Calculated properties

compound; space group; system; theory; result
Ga4BP4Sb; No. 160; -; r²SCAN; "lattice constant a 3.832 Å; lattice constant c 47.40 Å; density 4.425 g/cm³; mean distance to the nearest neighbour 2.324 Å; shortest distance between two atoms 2.273 Å"
PdNiIn3; P-3m1; -; r²SCAN; "lattice constant a 4.470 Å; lattice constant c 10.87 Å; density 8.997 g/cm³; mean distance to the nearest neighbour 2.649 Å; shortest distance between two atoms 2.584 Å"
BeCd3S4; No. 215; -; r²SCAN; lattice constant a 5.615 Å
InSbTe2; -; 2D sheet; GGA-PBEsol; "lattice constant a 4.417 Å; lattice constant b 4.430 Å; height between the outermost atoms 9.263 Å"